Simulation summary

formula; space group; theory; ΔE_mix vs. Fm-3m ZrN and Fm-3m NbN [meV atom⁻¹]
tetragonal ZrNbN2; P4/mmm, #123; SevenNet-0 (machine-learned potential); -14.03